Calculated properties

monoclinic HfO2(001) on amorphous SiO2, Hf atom (bonded to 6 O at 2.02 to 2.22 Å; 2.4 Å from the defect's centre; 1.5 Å into the monoclinic HfO2 from the interface) at an O vacancy (charge -1; spin moment 1 μB; 0.2 Å into the monoclinic HfO2 from the interface) in a stack by HSE06 (remark: one small model of the interface) → ground-state intrinsic atomic orbital charge q_IAO of Hf 1.37 e
HfSiO4/Si(001), Hf atom (bonded to 7 O at 1.98 to 2.32 Å; 7.1 Å into the amorphous HfSiO4 from the interface) in a stack by HSE06 (remark: one small model of the interface) → ground-state intrinsic atomic orbital charge q_IAO of Hf 1.66 e
a-HfO2 on a-Al2O3, Hf atom (bonded to 6 O at 1.99 to 2.71 Å; 2.2 Å from the defect's centre; 0.7 Å into the amorphous HfO2 from the interface) at an O vacancy (charge +2; 0.3 Å into the amorphous Al2O3 from the interface) in a stack by HSE06 (remark: one small model of the interface; includes a wider rearrangement of the stack; atoms move off their sites; the defect has rebonded away from its first site) → ground-state intrinsic atomic orbital charge q_IAO of Hf 1.66 e
orthorhombic-phase (100) Hf0.5Zr0.5O2 on top of a-SiO2, Hf atom (bonded to 7 O at 2.03 to 2.23 Å; 6.4 Å into the orthorhombic Hf0.5Zr0.5O2 from the interface) in a stack by HSE06 (remark: one small model of the interface; the alloy is an ordered stand-in) → ground-state intrinsic atomic orbital charge q_IAO of Hf 1.54 e